DFT results

Formula & Symmetry & Theory & Result \\
\hline
MgPtTe & F-43m & r²SCAN & theoretical band gap including spin-orbit coupling 0.00 eV \\
Ti2MnNiPt2Al2 & P-4m2 & r²SCAN & resistivity–mean free path product along the worst axis 19.6 ×10⁻¹⁶ Ω m² \\